At the PBEsol ΔSCF on r2SCAN geometries level, Ca incorporated on the Al sublattice complexed with Cl incorporated on the O sublattice in α-aluminum(III) oxide (charge 0, atom: Cl with 3 Al at 2.13 to 2.24 Å, 1 Ca at 2.49 Å and 5 O at 2.70 to 2.73 Å, part of the defect) (remark: such values missed their lab check, which had only other elements) shows a core-level Cl 2p binding-energy shift (relative to Cl on O's site at charge +1) of -0.79 eV.